DFT results

1. AgMg2AlTe4 (I-42m), (101) surface, ending in half a plane of Ag over Te: r2SCAN+rVV10 γ_surf 0.51 J m-2
2. MnIr6Al5(100) slab (Cmmm), outermost layer MnIr6Al5, subsurface MnIr6Al5: r2SCAN γ_surf 2.28 J m-2
3. LaMoAsO (P4/nmm), (101) surface, ending in La over MoO: r2SCAN γ_surf 1.35 J m-2
4. CdZn4S5(11-20) slab (P3m1), outermost layer CdZn4S5, subsurface CdZn4S5: r2SCAN γ_surf 0.42 J m-2
5. CdPo(110) slab (F-43m), outermost layer CdPo, subsurface CdPo: r2SCAN+rVV10 γ_surf 0.31 J m-2
6. Li2AlO(BO3) (P21/c), (100) face, outermost layer O, subsurface Li: r2SCAN γ_surf 0.89 J m-2
7. NaVSe2(11-26) slab (R-3m), outermost layer Se, subsurface NaV: r2SCAN γ_surf 0.51 J m-2
8. cubic Laves phase SrRh2(110) slab, outermost layer half a layer of Rh, subsurface SrRh: r2SCAN γ_surf 1.42 J m-2
9. Co2(TeO3)F2(011) slab (Pnma), outermost layer O, subsurface Te: r2SCAN+U γ_surf 0.50 J m-2
10. Sc2PdAg(100) slab (P4/mmm), outermost layer half a layer of Sc, subsurface PdAg: r2SCAN γ_surf 1.59 J m-2
11. ZrCoIrIn(100) slab (F-43m), outermost layer half a layer of CoIr, subsurface ZrIn: r2SCAN γ_surf 2.23 J m-2
12. CdIn2GeAs4(001) slab (I-42m), outermost layer half a layer of In, subsurface 2 As: r2SCAN+rVV10 γ_surf 0.87 J m-2
13. Sr3P14(010) slab (P21/c), outermost layer half a layer of SrP2, subsurface P: r2SCAN γ_surf 0.42 J m-2
14. alpha-Co3Sn2(001) slab, outermost layer Sn, subsurface 3 Co: r2SCAN γ_surf 1.26 J m-2
15. TiNbSn(021) slab (Cmcm), outermost layer Sn, subsurface Nb: r2SCAN γ_surf 2.05 J m-2
16. Nb5AlSn2(100) slab (I4/mcm), outermost layer Nb, subsurface Sn: r2SCAN γ_surf 2.00 J m-2
17. MnCoAl2(100) slab (P4/mmm), outermost layer half a layer of Al, subsurface MnCo: r2SCAN γ_surf 2.34 J m-2
18. WO(SO4)2(110) slab (P21/c), outermost layer 2 O (out of 3 O), subsurface O, O (out of 3 O) and OS: r2SCAN+rVV10 γ_surf 0.26 J m-2
19. Cu3MnS4(001) slab (I-42m), outermost layer half a layer of Cu, subsurface 2 S: r2SCAN γ_surf 0.61 J m-2
20. Ce2NiGa10 (I4/mmm), (001) surface, ending in half a plane of Ga over Ga and Ce: r2SCAN γ_surf 1.13 J m-2
21. PrB3O6 (C2/c), (10-1) surface, ending in 2 O over B: r2SCAN γ_surf 0.54 J m-2
22. Zr3AlN(130) slab (Cmcm), outermost layer Al, subsurface 3 Zr: r2SCAN γ_surf 1.81 J m-2
23. Na2MgPb(10-10) slab (P63/mmc), outermost layer half a layer of Mg, subsurface Na2Pb: r2SCAN γ_surf 0.46 J m-2
24. TiRuO4 (Cmmm), (100) surface, ending in O over TiRuO2: r2SCAN γ_surf 1.13 J m-2
25. CuFeS2(101) slab (I-42d), outermost layer half a layer of S, subsurface Fe, S and Cu: r2SCAN γ_surf 0.95 J m-2
26. VAuAl(001) slab (P4/nmm), outermost layer Au, subsurface Al: r2SCAN γ_surf 1.16 J m-2
27. GaAlO2(01-12) slab (R-3m), outermost layer O, subsurface GaAl: r2SCAN γ_surf 1.43 J m-2
28. Sb2TeSe2(01-18) slab (R-3m), outermost layer Se, subsurface Sb: r2SCAN+rVV10 γ_surf 0.27 J m-2
29. Heusler Ru2TiSn(111) slab, outermost layer half a layer of Ti, subsurface Ru: r2SCAN γ_surf 2.74 J m-2
30. Sr3Te2Se (P-3m1), (10-12) surface, ending in Sr3Te2Se over Sr3Te2Se: r2SCAN+rVV10 γ_surf 0.45 J m-2
31. Cd3BeTe4(100) slab (P-43m), outermost layer half a layer of Cd, subsurface 2 Te: r2SCAN+rVV10 γ_surf 0.51 J m-2
32. ZrPtZn5 (P4/mmm), (100) surface, ending in half a plane of Zn over ZrPtZn2: r2SCAN γ_surf 1.52 J m-2